At the PBEsol level, NaAl2BiO6 (R3) (remark: doubtful) shows a static dielectric constant of 12.7.
According to r²SCAN, trigonal LiRhS₂ (P3̄m1) has a static dielectric constant of 16.6.
At the PBEsol level, tetragonal Na₂BeGeS₄ (I4̄) shows a static dielectric constant of 9.5.
At the PBEsol level, Ga5Al3P8 (P3m1) shows a static dielectric constant of 11.7.
According to PBEsol, LiSr2AuO4 (P4/mmm) has a static dielectric constant of 13.9.
At the PBEsol level, monoclinic Ca₄Al₃GaO₁₀ (C2/m) shows a static dielectric constant of 11.8.
According to r²SCAN, monoclinic Sc₄Se₃STe₂ (C2) has a static dielectric constant of 20.6.
At the r²SCAN+D4 level, orthorhombic Cs₂Li₄PSb (Pmm2) (remark: doubtful) shows a static dielectric constant of 11.5.
According to PBEsol, rhombohedral Ba₂InBiO₆ (R3̄) (remark: doubtful) has a static dielectric constant of 25.0.
According to PBEsol, orthorhombic Mg₂SO (Cmmm) ([010]–[100] shear strain: +1.8%) has a static dielectric constant of 6.9.
According to LDA, GeN (Pnnm) (remark: doubtful) has a static dielectric constant of 11.0.
At the PBEsol level, trigonal barium metatantalate (BaTa₂O₆) (P3̄1m) (under biaxial strain of -3% in the (112̄0) plane) shows a static dielectric constant of 15.6. When BaTa2O6 (phase not stated) is measured, the static permittivity is 22 (film, sputtered).
At the PBEsol level, tetragonal SrInAlTe₄ (P4/nbm) (remark: doubtful) shows a static dielectric constant of 13.4.
At the PBEsol level, monoclinic Mg₂SnGe₂O₈ (C2/m) shows a static dielectric constant of 10.8.
According to PBEsol, RbAuS2O8 (P-1) has a static dielectric constant of 6.9.
At the r²SCAN level, orthorhombic Ag₃NbS₂Se₂ (Cmm2) shows a static dielectric constant of 5.4.